{"formula": "clean NiSi(010) (Pnma setting, b the shortest axis)", "case": "C atom (bonded to 3 H and C; one of 6 alike) of intact adsorbed SiH2(NHtBu)2, coverage 0.44 per nm²", "xc": "r2SCAN ΔSCF on r2SCAN+rVV10 geometries", "remark": "its lab check passed, but had no case like this; the thin slab distorts; the surface is metastable, as it has a lower form; the hole is probably overscreened in this small cell", "binding energy of the C 1s photoemission line (zero at the Fermi level, calibrated using one measured line) [eV]": 285.53}
{"formula": "hydroxylated α-Al2O3(0001) surface with 15.3 bridging OH groups per nm²", "case": "C atom (in a molecule with no bond to the surface; bonded to 4 C) of intact adsorbed tBuCOOH, coverage 0.73 per nm²", "xc": "r2SCAN ΔSCF on r2SCAN+rVV10 geometries", "BE(C 1s) relative to E_vac of the surface prior to adsorption (single-line experimental calibration) [eV]": 290.17}
{"formula": "clean (0001) surface of ruthenium", "case": "C atom (bonded to N and 3 C) of intact adsorbed Ta(NtBu)(NEt2)3, coverage 0.63 per nm²", "xc": "r2SCAN ΔSCF on r2SCAN+rVV10 geometries", "remark": "its lab check passed, but had no case like this", "binding energy of the C 1s photoemission line (zero at the Fermi level, calibrated using one measured line) [eV]": 286.05}
{"formula": "hydroxylated anatase TiO2 (001) facet with 4.7 singly coordinated OH groups per nm²", "case": "C atom (bonded to H, N and C; one of 2 alike) of intact adsorbed pyridine, coverage 0.78 per nm²", "xc": "r2SCAN ΔSCF on r2SCAN+rVV10 geometries", "remark": "the real surface's full reconstruction is left out", "BE(C 1s) relative to E_vac of the surface prior to adsorption (single-line experimental calibration) [eV]": 291.22}
{"formula": "SiO2(101) (α-cristobalite, single SiOH: 4.9 nm⁻²)", "case": "C atom (in C4H11N2Sb; bonded to 3 H and N; C-N 1.45 Å) of the adsorbed product of the step O-Sb(NMe2)2* + H → O-Sb(NMe2)(NMeCH2)* + H2 (earlier: Sb(NMe2)3 binds at O-H and loses NMe2 as HNMe2), coverage 0.61 per nm²", "xc": "HSE06 ΔSCF on r2SCAN+rVV10 geometries", "remark": "its lab check passed, but had no case like this; the product may have lower forms; less sure, as electrons probably drifted into a level that the hole pulls down", "BE(C 1s) relative to E_vac of the surface prior to adsorption (single-line experimental calibration) [eV]": 291.82}
{"formula": "bare Ir(111)", "case": "C atom (bonded to H, 2 C and Ru; C-C 1.50 Å, C-Ru 2.16 Å) of intact adsorbed RuCp2, coverage 0.98 per nm²", "xc": "r2SCAN ΔSCF on r2SCAN+rVV10 geometries", "remark": "its lab check passed, but had no case like this; partly dissociated, with a bond stretched by over 18%; at best metastable, as a reacted form is lower", "binding energy of the C 1s photoemission line (zero at the Fermi level, calibrated using one measured line) [eV]": 283.49}
{"formula": "clean (110) surface of molybdenum", "case": "C atom (bonded to 3 H and N; one of 3 alike) of intact adsorbed AlH3(NMe3), coverage 0.89 per nm²", "xc": "r2SCAN ΔSCF on r2SCAN+rVV10 geometries", "remark": "its lab check passed, but had no case like this; at best metastable, as a reacted form is lower; the hole is probably overscreened in this small cell; a charge-transfer final state, so the main line may lie higher", "binding energy of the C 1s photoemission line (zero at the Fermi level, calibrated using one measured line) [eV]": 287.57}
{"formula": "β-Si3N4(0001) termination carrying 6.0 NH2 + 6.0 NH per nm²", "case": "C atom (in C4H10O2Sb; bonded to 3 H and C; one of 2 alike) of the adsorbed product of the step N-H* + Sb(OEt)3 → N-Sb(OEt)2* + EtOH, coverage 0.67 per nm²", "xc": "PBEsol ΔSCF on r2SCAN+rVV10 geometries", "remark": "its lab check passed, but had no case like this; the product may have lower forms; less sure, as electrons probably drifted into a level that the hole pulls down", "BE(C 1s) relative to E_vac of the surface prior to adsorption (single-line experimental calibration) [eV]": 289.16}
{"formula": "clean (110) surface of tantalum", "case": "C atom (in C5H12AlO; bonded to 3 H and C) of reacted AlMe2(OiPr) (split into C5H12AlO (on Ta) and H (on Ta)), coverage 0.81 per nm²", "xc": "RPBE ΔSCF on r2SCAN+rVV10 geometries", "remark": "its lab check passed, but had no case like this; other products may be lower", "binding energy of the C 1s photoemission line (zero at the Fermi level, calibrated using one measured line) [eV]": 285.23}
{"formula": "β-Ga2O3 (010) surface without adsorbates", "case": "C atom (bonded to 2 C and O) of intact adsorbed hexafluoroacetylacetone (enol), coverage 0.73 per nm²", "xc": "PBEsol ΔSCF on r2SCAN+rVV10 geometries", "remark": "its lab check passed, but had no case like this; the surface is metastable, as it has a lower form; at best metastable, as a reacted form is lower; a bond of the surface opens", "BE(C 1s) relative to E_vac of the surface prior to adsorption (single-line experimental calibration) [eV]": 292.92}
{"formula": "Si0.5Ge0.5(100), with OH on each dimer's Si and H on its Ge, on alternate sides of the row", "case": "C atom (in C3H9Si; bonded to 3 H and Si; one of 3 alike) of reacted SiHMe3 (split into C3H10OSi (with OH from the slab, with no bond to the surface) and H (on Si)), coverage 0.82 per nm²", "xc": "HSE06 ΔSCF on r2SCAN+rVV10 geometries", "remark": "its lab check passed, but had no case like this; one random arrangement of the alloy; other products may be lower", "BE(C 1s) relative to E_vac of the surface prior to adsorption (single-line experimental calibration) [eV]": 288.74}
{"formula": "clean (111) facet of bixbyite-structured In2O3", "case": "C atom (bonded to 3 H and Si; C-Si 1.85 Å) of intact adsorbed SiMe2(NMe2)2, coverage 0.56 per nm²", "xc": "PBEsol ΔSCF on r2SCAN+rVV10 geometries", "remark": "its lab check passed, but had no case like this", "BE(C 1s) relative to E_vac of the surface prior to adsorption (single-line experimental calibration) [eV]": 289.66}
{"formula": "Ge(111), with one H on each top Ge atom", "case": "C atom (in C3H9Si; bonded to 3 H and Si; one of 3 alike) of the adsorbed product of the step Ge-H* + SiMe3(NMe2) → Ge-SiMe3* + HNMe2, coverage 0.80 per nm²", "xc": "HSE06 ΔSCF on r2SCAN+rVV10 geometries", "remark": "its lab check passed, but had no case like this; the product may have lower forms", "BE(C 1s) relative to E_vac of the surface prior to adsorption (single-line experimental calibration) [eV]": 288.73}
{"formula": "bare, unpassivated (100) TiN", "case": "C atom (in C2H5; bonded to 2 H and C, and to Ti of the surface) of the adsorbed product of the step ZnEt2 → ZnEt* + Et*, coverage 0.86 per nm²", "xc": "RPBE ΔSCF on r2SCAN+rVV10 geometries", "remark": "its lab check passed, but had no case like this; the product may have lower forms", "binding energy of the C 1s photoemission line (zero at the Fermi level, calibrated using one measured line) [eV]": 283.22}
{"formula": "bare, unpassivated (100) MgO", "case": "C atom (in a molecule with no bond to the surface; bonded to H, 2 C and Hf; one of 5 alike) of intact adsorbed HfCp(NMe2)3, coverage 0.71 per nm²", "xc": "r2SCAN ΔSCF on r2SCAN+rVV10 geometries", "remark": "its lab check passed, but had no case like this", "BE(C 1s) relative to E_vac of the surface prior to adsorption (single-line experimental calibration) [eV]": 289.96}
{"formula": "hydroxylated monoclinic HfO2(-111), with 2.3 terminal OH and 2.3 bridging OH per nm²", "case": "C atom (bonded to 3 H and C; 1.9 Å above the adsorbate-free surface's top heavy atom; one of 7 alike) of intact adsorbed Hf(NEt2)4, coverage 0.57 per nm²", "xc": "r2SCAN ΔSCF on r2SCAN+rVV10 geometries", "remark": "its lab check passed, but had no case like this; at best metastable, as a reacted form is lower", "BE(C 1s) relative to E_vac of the surface prior to adsorption (single-line experimental calibration) [eV]": 289.22}
{"formula": "bare, unpassivated (110) GaAs", "case": "C atom (bonded to H and 2 C, and to Ga of the surface) of intact adsorbed Pt(MeCp)Me3, coverage 0.74 per nm²", "xc": "r2SCAN ΔSCF on r2SCAN+rVV10 geometries", "remark": "its lab check passed, but had no case like this; partly dissociated, with a bond stretched by over 18%", "BE(C 1s) relative to E_vac of the surface prior to adsorption (single-line experimental calibration) [eV]": 288.94}
{"formula": "clean (100) surface of silicon with p(2×2) ordering of buckled dimers", "case": "C atom (bonded to 3 C and N; C-C 1.52 to 1.53 Å, C-N 1.55 Å) of intact adsorbed SiH2(NHtBu)2, coverage 0.42 per nm²", "xc": "HSE06 ΔSCF on r2SCAN+rVV10 geometries", "remark": "its lab check passed, but had no case like this; at best metastable, as a reacted form is lower", "BE(C 1s) relative to E_vac of the surface prior to adsorption (single-line experimental calibration) [eV]": 291.66}
{"formula": "hydroxylated (0001) surface of hexagonal La2O3 with 10.0 OH groups per nm²", "case": "C atom (in C2H3O2; bonded to 3 H and C) of reacted acetic acid (split into C2H3O2 (on La) and H (on O)), coverage 0.83 per nm²", "xc": "PBEsol ΔSCF on r2SCAN+rVV10 geometries", "remark": "its lab check passed, but had no case like this; one of several forms of this termination; the surface is metastable, as it has a lower form; other products may be lower; a little less sure, as it converged slowly", "BE(C 1s) relative to E_vac of the surface prior to adsorption (single-line experimental calibration) [eV]": 289.38}
{"formula": "θ-TaN(0001), with a full layer of NH in the places of the next N", "case": "C atom (in C6H18HfN3; bonded to 3 H and N; one of 6 alike) of the adsorbed product of the step N-H* + Hf(NMe2)4 → N-Hf(NMe2)3* + HNMe2, coverage 1.12 per nm²", "xc": "PBEsol ΔSCF on r2SCAN+rVV10 geometries", "remark": "its lab check passed, but had no case like this; an idealized termination; the program warned about the relaxation's electronic state; the slab is probably too thin, so it may be 0.4 eV off; the product may have lower forms; the hole is probably overscreened in this small cell", "binding energy of the C 1s photoemission line (zero at the Fermi level, calibrated using one measured line) [eV]": 285.62}
{"formula": "clean (111) surface of aluminum", "case": "C atom (in C4F4; bonded to C, and to 3 Al of the surface) of reacted hexafluorobutadiene (split into 2 × F (on Al) and C4F4 (on Al)), coverage 0.91 per nm²", "xc": "r2SCAN ΔSCF on r2SCAN+rVV10 geometries", "remark": "its lab check passed, but had no case like this; other products may be lower", "binding energy of the C 1s photoemission line (zero at the Fermi level, calibrated using one measured line) [eV]": 282.35}
{"formula": "clean (0001) surface of titanium", "case": "C atom (in C5H14NSi; bonded to 3 H and Si; one of 3 alike) of reacted SiMe3(NMe2) (split into C5H14NSi (on Ti) and H (on Ti)), coverage 0.84 per nm²", "xc": "PBEsol ΔSCF on r2SCAN+rVV10 geometries", "remark": "its lab check passed, but had no case like this; other products may be lower; the hole is probably overscreened in this small cell; a charge-transfer final state, so the main line may lie higher", "binding energy of the C 1s photoemission line (zero at the Fermi level, calibrated using one measured line) [eV]": 285.24}
{"formula": "diamond(111), with one H on each top C atom", "case": "C atom (in C2H5Zn; bonded to 3 H and C) of the adsorbed product of the step C-H* + ZnEt2 → C-ZnEt* + C2H6, coverage 1.14 per nm²", "xc": "PBEsol ΔSCF on r2SCAN+rVV10 geometries", "remark": "its lab check passed, but had no case like this; the product may have lower forms", "BE(C 1s) relative to E_vac of the surface prior to adsorption (single-line experimental calibration) [eV]": 289.05, "C 1s chemical shift referenced to the substrate's own C 1s line [eV]": 0.67}